Simulation summary

VSbO2F6 in P-1, holes; HSE06 + SOC (remark: The holes are so heavy that they may hop rather than move in bands, which the calculation assumes); Seebeck coefficient at 900 K (doping 1e+18 per cm³): 788 μV/K; Seebeck coefficient at 900 K (doping 1e+19 per cm³): 589 μV/K; Seebeck coefficient at 900 K (doping 1e+20 per cm³): 390 μV/K; Seebeck coefficient at 900 K (doping 1e+21 per cm³): 185 μV/K
Bi3W2SbO12 in P1, negative charge carriers (e⁻); r2SCAN + SOC; Seebeck coefficient at 900 K (doping 1e+18 per cm³): -663 μV/K; Seebeck coefficient at 900 K (doping 1e+19 per cm³): -465 μV/K; Seebeck coefficient at 900 K (doping 1e+20 per cm³): -269 μV/K; Seebeck coefficient at 900 K (doping 1e+21 per cm³): -93 μV/K
Zn2GaO2N in Cmc21, electrons; r2SCAN + SOC; Seebeck coefficient at 900 K (doping 1e+18 per cm³): -428 μV/K; Seebeck coefficient at 900 K (doping 1e+19 per cm³): -237 μV/K; Seebeck coefficient at 900 K (doping 1e+20 per cm³): -88 μV/K
AuGaSe2 in P42/m, valence-band holes; r2SCAN + SOC; Seebeck coefficient at 900 K (doping 1e+18 per cm³): 685 μV/K; Seebeck coefficient at 900 K (doping 1e+19 per cm³): 487 μV/K; Seebeck coefficient at 900 K (doping 1e+20 per cm³): 293 μV/K; Seebeck coefficient at 900 K (doping 1e+21 per cm³): 122 μV/K
Sn(SO3)2 in P21/c, valence-band holes; HSE06 + SOC; Seebeck coefficient at 900 K (doping 1e+18 per cm³): 738 μV/K; Seebeck coefficient at 900 K (doping 1e+19 per cm³): 540 μV/K; Seebeck coefficient at 900 K (doping 1e+20 per cm³): 343 μV/K; Seebeck coefficient at 900 K (doping 1e+21 per cm³): 154 μV/K
Sn3SeS3 in P21/m, valence-band holes; r2SCAN + SOC (remark: The undoped crystal's own electrons and holes change the coefficient by 10 μV/K or more up to 10¹⁹ per cm³ at 300 K, up to 10²⁰ at 600 K and up to 10²⁰ at 900 K, and the second set's often at heavier doping and lower temperature too. Those values, of which some even have their sign reversed, hang on the overlap, and on giving electrons and holes the same relaxation time. r2SCAN can close a real gap. HSE06 gives these bands a gap of 0.20 eV); Seebeck coefficient at 900 K (doping 1e+18 per cm³): -10 μV/K; Seebeck coefficient at 900 K (doping 1e+19 per cm³): -3 μV/K; Seebeck coefficient at 900 K (doping 1e+20 per cm³): 51 μV/K; Seebeck coefficient at 900 K (doping 1e+21 per cm³): 38 μV/K
IrSbS4 in C2/m, valence-band holes; HSE06 + SOC; Seebeck coefficient at 900 K (doping 1e+18 per cm³): 799 μV/K; Seebeck coefficient at 900 K (doping 1e+19 per cm³): 601 μV/K; Seebeck coefficient at 900 K (doping 1e+20 per cm³): 403 μV/K; Seebeck coefficient at 900 K (doping 1e+21 per cm³): 209 μV/K
AgNbO(SeO3)2 in Cmcm, negative charge carriers (e⁻); r2SCAN + SOC; Seebeck coefficient at 900 K (doping 1e+18 per cm³): -784 μV/K; Seebeck coefficient at 900 K (doping 1e+19 per cm³): -586 μV/K; Seebeck coefficient at 900 K (doping 1e+20 per cm³): -389 μV/K; Seebeck coefficient at 900 K (doping 1e+21 per cm³): -196 μV/K